Calculated properties

Formula, Space group, System, Theory, Result
tetragonal CsRh2P2, I4/mmm, -, r²SCAN, root-mean-square band velocity at EF 6.03 10⁵ m/s; ωp (E ∥ a) 4.07 eV; intraband plasma frequency for b-axis polarisation 4.07 eV; c-axis plasma energy ħω_p 1.12 eV; ratio of the second-smallest to the smallest plasma frequency 3.6
tetragonal ordered Ga0.2Al0.8, I4/mmm, -, r²SCAN, formation enthalpy 0.04 eV/atom
tetragonal Y2SnTe7, I4/mmm, -, optB86b-vdW, crystal density 6.44 g/cm^3; energy relative to competing phases 80 meV/atom; density of states at the Fermi level 0.28 per eV per atom
SnSe, R3m, (12-32) surface, r²SCAN, surface energy σ 0.20 J/m²
MnFeAl4N6, R3m, -, GGA-PBEsol, crystal density 4.14 g/cm^3; energy relative to competing phases 84 meV/atom; density of states at the Fermi level 0.23 per eV per atom
cubic Ba2Ge, Fm-3m, temperature: 300, r²SCAN, "κL along the highest-κ direction at room temperature (r2SCAN, BTE) 2.24 W m-1 K-1; isotopically pure average lattice thermal conductivity at room temperature (r2SCAN, BTE) 2.25 W m-1 K-1; four-phonon scattering fraction for heat-carrying modes at room temperature from the Boltzmann transport equation with r2SCAN 9.9 %; phonon mean free path at 50% cumulative lattice thermal conductivity at room temperature (BTE, r2SCAN) 32.7 nm; r2SCAN-BTE κl ∥ a at room temperature 2.24 W m-1 K-1; component of the lattice thermal conductivity tensor along b at room temperature (DFT-r2SCAN, BTE) 2.24 W m-1 K-1"
orthorhombic NaCoPtO4, Pnma, -, HSE, calculated bandgap energy 2.68 eV
tetragonal YPtSi3, I4mm, -, r²SCAN, bulk modulus K 131 GPa
monoclinic MgSn2O5, C2/c, -, HSE, calculated bandgap energy 3.90 eV
rhombohedral Sn2GeAs2, R-3m, -, vdW-DF3-opt2, net magnetic moment μ 0.00 Bohr magnetons per atom
CaRu2H6, Pnma, -, r²SCAN, net magnetic moment μ 0.00 Bohr magnetons per atom
Na2InAlSn4, Cc, temperature: 300, "derived from AMSET without the carriers' screening of phonons (r2SCAN's bands fitted to HSE06's, with spin-orbit coupling), and from the phonons' Boltzmann equation (r2SCAN+rVV10)", maximum n-type thermoelectric figure of merit at 900 K (κL scaled from 300 K) 3.39
Sn3Ge, Pmn21, "temperature: 300, bands: hse06", "Boltzmann transport with scattering in proportion to the density of states (r2SCAN's bands fitted to HSE06's, with spin-orbit coupling)", Seebeck coefficient S at room temperature and zero doping for a scattering rate proportional to the density of states 9 uV/K
orthorhombic ordered PdI1.5Br0.5, C2221, -, r²SCAN, crystal density 5.69 g/cm^3; energy relative to competing phases 2 meV/atom; cohesive energy Ec 2.55 eV/atom
C16 copper dialuminide, -, -, LDA, net magnetic moment μ 0.00 Bohr magnetons per atom
tetragonal Ni3Cu5Zn5Ga2, P4mm, -, r²SCAN, formation enthalpy -0.16 eV/atom
hexagonal ZrBeSi, P63/mmc, -, r²SCAN, electrical resistivity of a square nanowire 8 nm wide at room temperature (r2SCAN) 59.3 uOhm cm
monoclinic LiAlGeSi6As2, P21/m, -, HSE, calculated Eg (direct) 0.94 eV
monoclinic Cu3AsSe3S, Cm, -, "r2SCAN, with independent particles", extinction coefficient k of the film at 365 nm 1.62; film refractive index at 365 nm 2.42
Sc2N, R-3m, -, r²SCAN, bulk modulus K 106 GPa
Sc2WB6, P6/mmm, (30-32) surface, r²SCAN, surface energy σ 2.83 J/m²
rhombohedral Ni3MnO6, R3, "double counting: following, bands: r2scan, kelvin: 600, wavelength: 633", "r2SCAN+DMFT at 600 K with no U on the anions, paramagnetic, at long wavelengths", n(ω→0) from DMFT 3.64
trigonal MgRhGa, P-3m1, -, r²SCAN, bulk modulus K 109 GPa
DyTaN2, P63/mmc, temperature: 300, "Boltzmann equation in PET-OMat, on a structure that the potential relaxed and DFT didn't", "average fractional linewidth Γ/ω at room temperature from the phonon BTE with an ML potential 0.50 %; wave-like tunneling fraction of κL at room temperature from the Boltzmann transport equation with a machine learning potential 0.20 %; proportion of heat-carrying phonon scattering due to 4-phonon interactions at room temperature (Peierls-Boltzmann equation, machine-learning force field) 9.9 %; mean free path above which phonons carry half of the heat at room temperature (Boltzmann transport, machine-learned potential) 123.9 nm"